Computed values

Within WC, the Pt-Zn-Ni compound PtZn7Ni [Fmm2, #42] (lattice fixed to that of PtZn7Ag) is found to have a DOS within ~0.2 eV of EF of 0.325 states/eV per atom.

Within DFT (LDA), the Nb-Ru compound NbRu3 [I4/mmm, #139] (-1.2% strain applied along the [001] axis) is found to have a DOS within ~0.2 eV of EF of 1.091 states/eV per atom, a Fermi-surface average of vF of 4.320 10⁵ m/s, a strain energy of 1.980 meV/atom and an axial stress under uniaxial loading (tensile positive) of -3.250 GPa.

the Mo-Ni compound MoNi7 [P-6m2, #187] (under biaxial strain of -0.5% in the (0001) plane) was studied in MVS, where its DOS within ~0.2 eV of EF equals 1.069 states/eV per atom.

Within DFT (r2SCAN), the tantalum selenide Ta2Se3 [P21/m, #11] (under biaxial strain of +0.75% in the (100) plane) is found to have a DOS within ~0.2 eV of EF of 0.409 states/eV per atom, a strain energy of 1.106 meV/atom and a mean in-plane normal stress in the tension-positive convention of 1.107 GPa.